First-principles data

HSEsol predicts that CsRbMg₂Sb₂ in P4mm has a directional harmonic mean hole mass ⟨1/mh*⟩⁻¹ of 0.473 m_0, a G_VRH of 13.23 GPa, a Hill-averaged Young's modulus of 32.82 GPa, a C11 of 52.33 GPa, a C12 of 7.31 GPa and a C13 of 12.31 GPa.